Calculated properties

Nb2N (Pnnm), spin-orbit: if heavy | r2SCAN | phonon-limited resistivity at 300 K along the best direction in r2SCAN, with any correction for spin-orbit coupling 17.10 μΩ cm | ratio of the highest to the lowest resistivity by direction in r2SCAN, with any correction for spin-orbit coupling 1.61 | phonon-limited resistivity at 77 K by Ziman's formula in r2SCAN, with any correction for spin-orbit coupling 2.47 μΩ cm | rise of the phonon-limited resistivity with temperature at 300 K in r2SCAN, with any correction for spin-orbit coupling 0.401 % per K | Drude lifetime of the electrons at 300 K in r2SCAN, with any correction for spin-orbit coupling 8.2 fs | plasma energy in r2SCAN, with any correction for spin-orbit coupling 5.23 eV
Li3ScTi4Co2Ni3Ge5 (P1) | r2SCAN+rVV10 | energy above competing phases 11 meV/atom | cohesive energy 4.72 eV/atom